Simulation summary

Calculations on Pb4Sn2TaSbO13 (space group No. 4) with r2SCAN yield a net magnetic moment μ of 0.00 μB/atom.